Computed values

the Ir-Co-Ni compound Ir2CoNi (space group #12) (+1.5% uniaxial deformation along [100]) was studied in GGA-PBEsol, where its density of states N(E) averaged over approximately E_F ± 0.2 eV equals 1.365 states/eV per atom, its avg. Fermi velocity v_F equals 3.258 10⁵ m/s, its spin polarisation in the vicinity of the Fermi level equals -11.59 %, its maximum spin magnetic moment on a single atom equals 1.565 μ_B, its strain energy per atom equals 3.778 meV per atom and its σ_uniaxial (tensile > 0) equals 6.348 GPa.